Formula & Space group & Case & Theory & Remark & Result \\
\hline
kaliochalcite (KCu2H3S2O10) & - & - & DFT-r2SCAN & - & modulus of rigidity 32 GPa; Young's modulus (Y) 80 GPa \\
Y3Ni6N & Immm & - & DFT-r2SCAN & - & theoretical density 6.96 g/cm^3; energy above the lowest-energy combination of other phases 240 meV/atom; cohesive energy per atom 4.94 eV per atom; DOS(EF) 0.68 per eV per atom \\
LuIrO4 & Pnma & - & DFT-r2SCAN & - & formation energy per atom -2.04 eV per atom \\
GaZr3N5 & C2/m & - & DFT-r2SCAN & - & magnetic moment 0.00 μB/atom \\
InGaO2 & I-4m2 & - & DFT-r2SCAN & - & theoretical density 5.84 g/cm^3; energy above the lowest-energy combination of other phases 217 meV/atom; cohesive energy per atom 4.20 eV per atom; DOS(EF) 0.15 per eV per atom \\
ZrMnSi & Pnma & double counting: fixed, bands: r2scan, kelvin: 600 & r2SCAN+DMFT at 600 K with a fixed double counting, paramagnetic & - & Eg (DMFT, paramagnetic) 0.0 eV; DMFT persistent local moment 1.87 Bohr magnetons; instantaneous local moment (DFT+DMFT) 2.62 Bohr magnetons \\
B2S(107) & I41/amd & - & DFT-r2SCAN & may be polar & surface energy σ 1.79 J m-2 \\
Mn5AgAs2 & Amm2 & - & r2SCAN+rVV10 & - & theoretical density 6.80 g/cm^3; energy above the lowest-energy combination of other phases 95 meV/atom; cohesive energy per atom 3.52 eV per atom; DOS(EF) 0.32 per eV per atom \\